[r2SCAN, from the optical spectrum] TaNbS4 (P2/m, monoclinic): plasma frequency ωp of the free electrons = 4.45 eV
[r2SCAN meta-GGA] AcZn3N3 (P6_3/m, hexagonal): conduction-band effective mass = 0.23 m_e